Calculated properties

crystal, space group, functional, remark, result
NiBi2SiO6, R3, r2SCAN, -, calculated bandgap energy 2.53 eV
MnFe3N, #123, MACE-MPA-0 (machine-learned potential), without LO-TO splitting, top zone-centre optical mode 629 1/cm